Calculated properties

Compound  Space group  Theory  Computed band gap [eV]
orthorhombic Cd2MgSe3  Imm2  HSE  2.12
monoclinic SiSeS  P21/c  HSE  3.70